Calculated properties

At the DFT-r2SCAN level, Y₂Au₆In in C2/m shows a hyperbolic window width of 0.00 eV and a mean interband ε″ (800–2500 nm) of 42. As measured, FeVO4 (P-1) has a density of 3.6 g/cm³. According to r²SCAN+U, wolframite-type FeVO4 in P2/c (remark: elastically unstable) has a crystallographic density Dx of 4.76 g/cm³. According to r²SCAN+rVV10, CsSbCl₆ in C2/c has an electron effective mass at 4° from the normal to the bc plane of 1.5 m_e, a b-axis electron effective mass of 3.4 m_e and a me* at 4° from c of 4.2 m_e. At the DFT-r2SCAN level, Ba₂Pd₄InSn in P3̄m1 shows a DOS at EF of 0.46 per eV per atom. At the r²SCAN+U level, RbCoF4 in P-1 shows a volume per atom of 16.0 Å³/atom. According to r²SCAN+rVV10, TlAgRe₂O₈ in C2/m has a mean Bader charge on thallium atoms of 0.91 e, a mean Bader charge on silver atoms of 0.81 e, a mean Bader charge on rhenium atoms of 2.89 e and a mean Bader charge on oxygen atoms of -0.94 e. According to DFT-r2SCAN, Mg6Zn6In in Immm has a Zn 3d orbital occupancy per atom of 10, an occupied Zn 3d band center relative to the Fermi level of -7.79 eV, an In 5s orbital occupancy per atom of 1.8, an occupied In 5s band center relative to the Fermi level of -5.35 eV, an In 5p orbital occupancy per atom of 3.2 and an occupied In 5p band center relative to the Fermi level of -2.88 eV. According to DFT-r2SCAN, Ge2ON2 in Imm2 has a Vzz at the Ge nucleus of -2.78 ×10²¹ V/m², a Ge quadrupolar asymmetry parameter ηQ of 0.72, a Ge quadrupolar coupling magnitude of 13.2 MHz, a maximum germanium nuclear quadrupole resonance (NQR) frequency of 2.10 MHz, a Vzz at the O nucleus of 12.0 ×10²¹ V/m² and an O quadrupolar asymmetry parameter ηQ of 0.47. At the r²SCAN+U level, Na₃In₃CrO₈ in R3̄m shows a net magnetization of 0.00 μB per atom. At the DFT-r2SCAN level, wolframite-type MgWO₄ shows a mean Bader atomic volume of magnesium of 4.7 Å³, a mean Bader atomic volume of tungsten of 8.8 Å³ and a mean Bader atomic volume of oxygen of 13.0 Å³. At the DFT-r2SCAN level, Mn₅Fe₂ in C2/c shows a mean Bader charge on manganese atoms of 0.11 e and a mean Bader charge on iron atoms of -0.29 e. According to DFT-r2SCAN, LaPd₂AsP in P4/nmm has a mean Bader charge on lanthanum atoms of 1.65 e, a mean Bader charge on palladium atoms of -0.38 e, a mean Bader charge on arsenic atoms of -0.30 e and a mean Bader charge on phosphorus atoms of -0.58 e. At the DFT-r2SCAN level, Cr₂Pd₉Au in P4/mmm shows a mean Bader atomic volume of chromium of 10.6 Å³, a mean Bader atomic volume of palladium of 15.7 Å³ and a mean Bader atomic volume of gold of 17.3 Å³. According to r²SCAN+U+rVV10, Co₅CrO₁₂ in P1̄ has a largest magnetic moment from the spin density integrated over an atomic sphere of 1.64 Bohr magnetons. According to r²SCAN+rVV10, C₁₀H₁₉NO₆ in P1 has a K/G of 2.09, a longitudinal sound velocity of 4.45 km/s, a transverse elastic wave velocity vt of 2.40 km/s, an average sound velocity of 2.68 km/s, a θ_Debye of 409 K and a minimum lattice contribution to the thermal conductivity of 1.3 W/mK. According to r²SCAN+U, NiCm₂SnO₆ in P2₁/c has a magnitude of the Ni spin magnetic moment with spin-orbit coupling of 1.71 Bohr magnetons and a size of the spin moment μS per curium atom with spin-orbit interaction included of 6.20 Bohr magnetons.